Compound & Method & Remark & Thermochemical threshold energy at 0 K [eV] \\
\hline
the gas-phase dissociative electron attachment e⁻ + CH2Cl → CHCl⁻ + H & ωB97M-V//ωB97X-D3(BJ) & not checked against measurements & 3.13 \\